formula; space group; system; theory; remark; substitution energy [eV]
LiFeP; P4/nmm; Cl substituting for P, 1 in 8; PET-OMat-S (machine-learned potential); -; 1.59
BP; P3m1; O substituting for P (site 1 of 2), 1 in 18; vdW-DF2; doubtful: it includes the strain energy of another functional's geometry; 0.22
TaNbSi4; P2, #3; W on the Nb site (site 1 of 2), 1 in 6; PBE; doubtful: it includes the strain energy of another functional's geometry; 0.84
InAl3PAs3; Cm; Cd substituting for In, 1 in 4; PET-OMat-S (machine-learned potential); -; 0.57
rock-salt AgCl; Fm-3m; Au substituting for Ag, 1 in 16; PBEsol+D3(BJ); doubtful: it includes the strain energy of another functional's geometry; 1.49
Ga3AsP2; P2_1, #4; Cd on the Ga site (site 2 of 3), 1 in 12; rSCAN; doubtful: it includes the strain energy of another functional's geometry; 1.47
Ga3YN4; P-43m, #215; Co on the Y site, 1 in 4; rVV10; doubtful: it includes the strain energy of another functional's geometry; 3.87
GeSiS4; I-4; B substituting for Si, 1 in 5; PBE; -; 2.10
In4P3As; P1, #1; Cd on the In site (site 1 of 4), 1 in 16; r2SCAN+rVV10; doubtful: it includes the strain energy of another functional's geometry; 1.08
CuTaS3; Pnma, #62; W on the Ta site, 1 in 8; r2SCAN; -; 2.17
WAsBr; -; Te substituting for As in a sheet, under +2% of biaxial strain in its plane, 1 in 12; LDA; doubtful: it includes the strain energy of another functional's geometry; -0.16
La6In2CO; P4/mmm, #123; Se on the O site, 1 in 4; PBE+D3; doubtful: it includes the strain energy of another functional's geometry; 3.51
TaNbO5; Pm, #6; P on the O site (site 5 of 5), 1 in 20; MACE-MPA-0 (machine-learned potential); doubtful; 6.12
Ga2AlAs2Sb; P3m1; Cd substituting for Al, 1 in 4; r2SCAN; -; 0.93
TiSn2NbS8; P3m1; Bi substituting for Sn (site 2 of 2), 1 in 6; LDA; doubtful: it includes the strain energy of another functional's geometry; 1.58
K3NbO8; I-42m, #121; N on the O site (3-fold site), 1 in 16; r2SCAN; -; 2.67
Zr2V3Fe; R-3m, #166; Ti on the Zr site, 1 in 8; PET-OMat-S (machine-learned potential); -; 0.02
In3GaN4; P3m1, #156; Al on the Ga site, 1 in 4; revPBE+D3(BJ); doubtful: it includes the strain energy of another functional's geometry; -1.46
ZrWSe2Te2; P3m1; Ga substituting for Zr, 1 in 4; rev-vdW-DF2; -; 1.91
TiTaSi4; C2, #5; W on the Ti site, 1 in 5; PET-MAD-S 1.6 (machine-learned potential); -; 1.84
GaAs; P-3m1, #164; Sn on the Ga site, 1 in 18; LDA; doubtful: it includes the strain energy of another functional's geometry; 0.21
Ti2HfCN2; Imm2, #44; Mo on the Ti site (site 2 of 2), 1 in 10; PET-OMat-S (machine-learned potential); -; 2.37
Ta3Al5; P4/mmm; Zn substituting for Al (next to 8 Al and 4 Ta), 1 in 20; PET-OMAD-S (machine-learned potential); -; 0.09
Zr2N2S; C2/m, #12; As on the S site, under +2.4% of biaxial strain in the (11-20) plane, 1 in 7; revPBE; doubtful: it includes the strain energy of another functional's geometry; 2.65